formula & space group & case & functional & remark & result \\
\hline
ZrWS$_{3}$Se & Pm & ε_[001] = +1.5%, uniaxial & rev-vdW-DF2 & - & volume per atom 20.3 Å³ per atom \\
In$_{4}$GaAlP$_{6}$ & Cm & constrained to the In$_{4}$GaAlAs$_{6}$ lattice & PBEsol+D3 & - & theoretical E$_{g}$ 0.32 eV \\
Hf$_{4}$GaGeSi$_{2}$ & P$\bar{6}$m2 & - & PBEsol & - & lowest Γ-point phonon frequency excluding acoustic modes (imaginary reported as negative) 68.15 cm⁻¹ \\
KCaHgSb & P$\bar{4}$3m & - & r²SCAN & doubtful & conduction-band effective mass 2.78 mₑ \\
Li2SnF6 & P321 & +2% biaxial strain in the (10-10) plane & HSE06 & doubtful: this method may have relaxed the cell to another structure than the given one & conduction-band effective mass 0.76 mₑ \\
CuSbSn & R$\bar{3}$m & - & PBEsol & - & reflectance at 589 nm 85.27 %; index of refraction at 589 nm 1.068; optical extinction coefficient at a wavelength of 589 nm 4.973; index of refraction at 193 nm 0.690; optical extinction coefficient at a wavelength of 193 nm 2.193 \\
LiYbMn$_{2}$P$_{2}$ & P$\bar{3}$m1 & - & LDA & not the ground state; doubtful: differences from other cells or methods may come from unequal k-meshes, smearings or other settings & near-Fermi-level density of states (DOS, window half-width ≈ 0.2 eV) 0.697 states/eV per atom \\
MgSiS$_{3}$ & C2/c & - & r²SCAN & - & hole conductivity effective mass (directional harmonic mean) 1.127 mₑ \\
HfTi$_{2}$VO$_{8}$ & C222 & under biaxial strain of +0.8% in the (100) plane & PET-OMat-S (machine-learned potential) & - & ΔE vs. the undeformed cell 1.052 meV/atom; mean in-plane stress (negative in compression) 1.629 GPa \\
gold tribromide (AuBr$_{3}$) & P2$_{1}$/c & constrained to the AuCl$_{3}$ lattice & rev-vdW-DF2 & - & nearest-neighbor distance averaged over all atoms 2.453 Å; avg. 1NN shell distance (Br site) 2.470 Å \\
Hf$_{6}$ZrTiO$_{2}$ & P4/mmm & - & LDA & - & near-Fermi-level density of states (DOS, window half-width ≈ 0.2 eV) 0.773 states/eV per atom \\
Y2Sc2Ge2N & I4/mmm & - & MS0 & - & theoretical E$_{g}$ 0.00 eV \\